Computed values

| Compound | Symmetry | Method | Remark | Enthalpy of mixing ΔH_mix from the R3m end members Ga2CO and Al2CO [meV/atom] |
|---|---|---|---|---|
| Al3GaC2O2 | Pm, #6 | MACE-MPA-0 (machine-learned potential) | doubtful: it includes the strain energy of another functional's geometry | -49.23 |